r2SCAN gives HfRh4Zn2Sn (P4/mmm) a Hf 5d orbital occupancy per atom of 2.9, an EF-referenced center of mass of the occupied Hf 5d partial DOS of -3.48 eV, a Rh 4d orbital occupancy per atom of 8.6, an EF-referenced center of mass of the occupied Rh 4d partial DOS of -2.94 eV, a Zn 3d orbital occupancy per atom of 10 and an EF-referenced center of mass of the occupied Zn 3d partial DOS of -7.55 eV.
r2SCAN predicts that Sc5RuCu4 (P4/mmm) has a Sc 3d orbital occupancy per atom of 1.9, an EF-referenced center of mass of the occupied Sc 3d partial DOS of -1.95 eV, a Ru 4d orbital occupancy per atom of 7.6, an EF-referenced center of mass of the occupied Ru 4d partial DOS of -2.05 eV, a Cu 3d orbital occupancy per atom of 9.7 and an EF-referenced center of mass of the occupied Cu 3d partial DOS of -3.37 eV.
r2SCAN+rVV10 predicts that La3AuO (Pnma) has an O 2p orbital occupancy per atom of 4.8 and an EF-referenced center of mass of the occupied O 2p partial DOS of -5.16 eV.
r2SCAN predicts that SrCo2P2N (#139) has a Co 3d orbital occupancy per atom of 8.0, an EF-referenced center of mass of the occupied Co 3d partial DOS of -2.39 eV, a P 3p orbital occupancy per atom of 3.3, an EF-referenced center of mass of the occupied P 3p partial DOS of -5.63 eV, a N 2p orbital occupancy per atom of 4.0 and an EF-referenced center of mass of the occupied N 2p partial DOS of -4.99 eV.
r2SCAN gives Li4InTaO6 (C2) an In 5s orbital occupancy per atom of 0.5, a centre of gravity of the occupied In 5s states with respect to the top of the valence band of -4.85 eV, an In 5p orbital occupancy per atom of 0.7, a centre of gravity of the occupied In 5p states with respect to the top of the valence band of -3.16 eV, a Ta 5d orbital occupancy per atom of 2.4 and a centre of gravity of the occupied Ta 5d states with respect to the top of the valence band of -3.44 eV.
r2SCAN gives La2Ir4CuSi3 (#115) a La 5d orbital occupancy per atom of 2.2, an EF-referenced center of mass of the occupied La 5d partial DOS of -3.17 eV, a La 4f orbital occupancy per atom of 0.2, an EF-referenced center of mass of the occupied La 4f partial DOS of -2.26 eV, an Ir 5d orbital occupancy per atom of 8.1 and an EF-referenced center of mass of the occupied Ir 5d partial DOS of -3.22 eV.
r2SCAN predicts that ScAgGa4 (#71) has a Ga 4p orbital occupancy per atom of 2.2 and an EF-referenced center of mass of the occupied Ga 4p partial DOS of -3.67 eV.
r2SCAN gives Sc2PtS (#63) a Sc 3d orbital occupancy per atom of 1.8, an EF-referenced center of mass of the occupied Sc 3d partial DOS of -2.96 eV, a Pt 5d orbital occupancy per atom of 9.0, an EF-referenced center of mass of the occupied Pt 5d partial DOS of -3.66 eV, a S 3p orbital occupancy per atom of 4.8 and an EF-referenced center of mass of the occupied S 3p partial DOS of -5.21 eV.
r2SCAN predicts that La2NiPtSi4 (Amm2) has a Pt 5d orbital occupancy per atom of 8.9, an EF-referenced center of mass of the occupied Pt 5d partial DOS of -4.36 eV, a Si 3p orbital occupancy per atom of 2.8 and an EF-referenced center of mass of the occupied Si 3p partial DOS of -3.70 eV.
r2SCAN gives ZrCoIrSn (#216) a Zr 4d orbital occupancy per atom of 3.2, an EF-referenced center of mass of the occupied Zr 4d partial DOS of -3.20 eV, a Co 3d orbital occupancy per atom of 7.8, an EF-referenced center of mass of the occupied Co 3d partial DOS of -2.55 eV, an Ir 5d orbital occupancy per atom of 8.1 and an EF-referenced center of mass of the occupied Ir 5d partial DOS of -3.44 eV.
r2SCAN predicts that BiBO3 (#167) has a Bi 6s orbital occupancy per atom of 1.9, a centre of gravity of the occupied Bi 6s states with respect to the top of the valence band of -8.88 eV, a Bi 6p orbital occupancy per atom of 1.2, a centre of gravity of the occupied Bi 6p states with respect to the top of the valence band of -5.12 eV, a B 2p orbital occupancy per atom of 1.0 and a centre of gravity of the occupied B 2p states with respect to the top of the valence band of -5.47 eV.
r2SCAN gives BiVS2 (P-1) a Bi 6s orbital occupancy per atom of 1.9, an EF-referenced center of mass of the occupied Bi 6s partial DOS of -10.92 eV, a Bi 6p orbital occupancy per atom of 2.7, a V 3d orbital occupancy per atom of 3.7, an EF-referenced center of mass of the occupied V 3d partial DOS of -2.18 eV and a S 3p orbital occupancy per atom of 4.7.
r2SCAN gives Cd2Ge2AsP3 (C2) a Cd 4d orbital occupancy per atom of 10, a centre of gravity of the occupied Cd 4d states with respect to the top of the valence band of -8.51 eV, a Ge 4s orbital occupancy per atom of 1.3, a centre of gravity of the occupied Ge 4s states with respect to the top of the valence band of -9.88 eV, a Ge 4p orbital occupancy per atom of 2.4 and an As 4s orbital occupancy per atom of 1.7.
r2SCAN predicts that KTb2CuS4 (#63) has a K 3p orbital occupancy per atom of 6.0, a centre of gravity of the occupied K 3p states with respect to the top of the valence band of -13.57 eV, a Tb 5d orbital occupancy per atom of 1.9, a Cu 3d orbital occupancy per atom of 9.7, a centre of gravity of the occupied Cu 3d states with respect to the top of the valence band of -1.83 eV and a S 3p orbital occupancy per atom of 4.9.
r2SCAN+U gives V3Mo(PO4)6 (#1) a Mo 4d orbital occupancy per atom of 3.6, a centre of gravity of the occupied Mo 4d states with respect to the top of the valence band of -3.96 eV, a V 3d orbital occupancy per atom of 2.8, a centre of gravity of the occupied V 3d states with respect to the top of the valence band of -4.99 eV, a P 3p orbital occupancy per atom of 1.0 and a centre of gravity of the occupied P 3p states with respect to the top of the valence band of -6.39 eV.
r2SCAN predicts that Ag5Br2F5 (#2) has an Ag 4d orbital occupancy per atom of 9.7, a centre of gravity of the occupied Ag 4d states with respect to the top of the valence band of -2.33 eV, a Br 4p orbital occupancy per atom of 5.4, a centre of gravity of the occupied Br 4p states with respect to the top of the valence band of -2.89 eV, a F 2p orbital occupancy per atom of 5.7 and a centre of gravity of the occupied F 2p states with respect to the top of the valence band of -3.81 eV.
r2SCAN+rVV10 predicts that RbPbScCl6 (#163) has a Cl 3p orbital occupancy per atom of 5.5 and a centre of gravity of the occupied Cl 3p states with respect to the top of the valence band of -1.64 eV.
r2SCAN gives CrTh2N3 (#71) a N 2p orbital occupancy per atom of 4.0 and an EF-referenced center of mass of the occupied N 2p partial DOS of -3.86 eV.
r2SCAN gives RbThBS4 (#11) a Rb 4p orbital occupancy per atom of 6.0, a centre of gravity of the occupied Rb 4p states with respect to the top of the valence band of -10.26 eV, a Th 6d orbital occupancy per atom of 2.2, a Th 5f orbital occupancy per atom of 0.6, a centre of gravity of the occupied Th 5f states with respect to the top of the valence band of -1.46 eV and a B 2p orbital occupancy per atom of 2.3.
r2SCAN+rVV10 gives Pt3AlO8 (R-3m) a Pt 5d orbital occupancy per atom of 7.5, an EF-referenced center of mass of the occupied Pt 5d partial DOS of -3.74 eV, an Al 3p orbital occupancy per atom of 0.6, an EF-referenced center of mass of the occupied Al 3p partial DOS of -4.57 eV, an O 2p orbital occupancy per atom of 4.8 and an EF-referenced center of mass of the occupied O 2p partial DOS of -3.64 eV.
r2SCAN gives Ni2IrZnB (P4/mmm) a B 2p orbital occupancy per atom of 2.8 and an EF-referenced center of mass of the occupied B 2p partial DOS of -5.14 eV.
r2SCAN predicts that Ho2Co7B3 (#191) has a Ho 5d orbital occupancy per atom of 2.3, an EF-referenced center of mass of the occupied Ho 5d partial DOS of -2.94 eV, a Co 3d orbital occupancy per atom of 7.8, an EF-referenced center of mass of the occupied Co 3d partial DOS of -2.44 eV, a B 2p orbital occupancy per atom of 2.7 and an EF-referenced center of mass of the occupied B 2p partial DOS of -4.10 eV.
r2SCAN+rVV10 gives Y8Bi3SbTe4 (#166) an Y 4d orbital occupancy per atom of 2.1, a Bi 6s orbital occupancy per atom of 1.6, an EF-referenced center of mass of the occupied Bi 6s partial DOS of -11.57 eV, a Bi 6p orbital occupancy per atom of 3.9, an EF-referenced center of mass of the occupied Bi 6p partial DOS of -2.97 eV and a Sb 5s orbital occupancy per atom of 1.5.
r2SCAN gives YPd2Ag (Fm-3m) an Y 4d orbital occupancy per atom of 1.9, an EF-referenced center of mass of the occupied Y 4d partial DOS of -2.96 eV, a Pd 4d orbital occupancy per atom of 9.4, an EF-referenced center of mass of the occupied Pd 4d partial DOS of -2.98 eV, an Ag 4d orbital occupancy per atom of 9.8 and an EF-referenced center of mass of the occupied Ag 4d partial DOS of -4.79 eV.